[r2SCAN+rVV10] melt-quenched amorphous Al₀.₄₁Si₀.₃₅Ba₀.₂₄O₁.₅₅ (remark: a learned potential made the glass): mass density = 3.48 g/cc
[r2SCAN+rVV10] melt-quenched amorphous Al₀.₄₄Ti₀.₃₃Si₀.₁₇La₀.₀₆O₁.₇₅ (remark: a learned potential made the glass): specific heat capacity in the harmonic approximation at 100 K = 0.225 J g⁻¹ K⁻¹, specific heat capacity in the harmonic approximation at 150 K = 0.371 J g⁻¹ K⁻¹, specific heat capacity in the harmonic approximation at 200 K = 0.493 J g⁻¹ K⁻¹, specific heat capacity in the harmonic approximation at 250 K = 0.591 J g⁻¹ K⁻¹, specific heat capacity in the harmonic approximation at 300 K = 0.668 J g⁻¹ K⁻¹, specific heat capacity in the harmonic approximation at 400 K = 0.774 J g⁻¹ K⁻¹
[r2SCAN] melt-quenched amorphous Se₀.₆₁As₀.₂₁Ge₀.₁₈ (remark: a learned potential made the glass): zero-frequency dielectric constant = 9.368
[r2SCAN] a-Cu₀.₇₁Zr₀.₂₉ (remark: a learned potential made the glass): mass density = 7.98 g/cc
[r2SCAN+rVV10] melt-quenched amorphous Zn₀.₅₈Ga₀.₂₂W₀.₂O₁.₅₁ (remark: a learned potential made the glass): specific heat capacity in the harmonic approximation at 100 K = 0.202 J g⁻¹ K⁻¹, specific heat capacity in the harmonic approximation at 150 K = 0.281 J g⁻¹ K⁻¹, specific heat capacity in the harmonic approximation at 200 K = 0.341 J g⁻¹ K⁻¹, specific heat capacity in the harmonic approximation at 250 K = 0.385 J g⁻¹ K⁻¹, specific heat capacity in the harmonic approximation at 300 K = 0.418 J g⁻¹ K⁻¹, specific heat capacity in the harmonic approximation at 400 K = 0.462 J g⁻¹ K⁻¹
[r2SCAN+rVV10] amorphous Sn76Ga24 oxide (remark: a learned potential made the glass): mass density = 6.35 g/cc
[r2SCAN+rVV10] melt-quenched amorphous Ta₀.₅₂Ga₀.₃₅Nb₀.₁₃O₂.₁₅ (remark: a learned potential made the glass; this method failed its lab check; its conductivities tend to be low): Allen–Feldman (AF) thermal conductivity at T = 300 K = 0.686 W/mK, thermal diffusivity (300 K) = 0.311 mm²/s
[HSE06] amorphous Si4O5N2, holes trapped by the film itself, mean over sites (remark: this method missed its lab check in oxides; a learned potential made the glass; HSE06 spreads holes too much in silica): vertical CTL (+2 → +1) vs. VBM = 3.48 eV, vertical defect level below Ec, charge state +2 to +1 = 1.89 eV, vertical CTL (+1 → 0) vs. VBM = 1.44 eV, vertical defect level below Ec, charge state +1 to 0 = 4.02 eV
[r2SCAN+rVV10] amorphous As23Ga23Ge21Se33 (remark: a learned potential made the glass): site-averaged As Born charge = -0.77 e, site-averaged Ga Born charge = 2.39 e, site-averaged Ge Born charge = 1.37 e, site-averaged Se Born charge = -2.08 e
[HSE06] melt-quenched amorphous O-Zr (33.3 at.% Zr, balance O), bromine on the oxygen site (remark: this method missed its lab check; a learned potential made the glass; only 2 of 6 sites gave a value): σ[ε_vert(-1→0) − E_VBM] over sites = 0.78 eV
[r2SCAN] melt-quenched amorphous Si₀.₅B₀.₃₁Ti₀.₁₉O₁.₈₅ (remark: a learned potential made the glass): zero-frequency dielectric constant = 4.877
[r2SCAN+rVV10] melt-quenched amorphous Te₀.₆₇Ge₀.₂₆Se₀.₀₇ (remark: a learned potential made the glass): mass density = 5.36 g/cc
[r2SCAN+rVV10] melt-quenched amorphous Si-C (36 at.% C, balance Si, mass density 2.618 g cm⁻³) (remark: a learned potential made the glass): hydrostatic pressure = -5.2 GPa
[HSE06] amorphous WO3, Mo on W's site, mean over sites (remark: this method failed its lab check; a learned potential made the glass; only 2 of 6 sites gave a value): Anderson effective correlation energy U for the -1 charge state = 0.55 eV
[r2SCAN with HSE06's shift] amorphous Hf41Ti35Y24 oxide (remark: a learned potential made the glass): calculated Tauc band gap = 4.267 eV, refractive index n at λ = 633 nm = 2.163
[r2SCAN+rVV10] melt-quenched amorphous hafnium silicon yttrium oxynitride (Hf₀.₅₉Si₀.₂₃Y₀.₁₈O₁.₂₉₆N₀.₄₀₉) (remark: a learned potential made the glass; this method failed its lab check; its conductivities tend to be low): 100 K thermal conductivity by the Allen-Feldman (AF) method = 0.373 W/mK, 150 K thermal conductivity by the Allen-Feldman (AF) method = 0.507 W/mK, 200 K thermal conductivity by the Allen-Feldman (AF) method = 0.607 W/mK, 250 K thermal conductivity by the Allen-Feldman (AF) method = 0.681 W/mK, 400 K thermal conductivity by the Allen-Feldman (AF) method = 0.804 W/mK, 500 K thermal conductivity by the Allen-Feldman (AF) method = 0.844 W/mK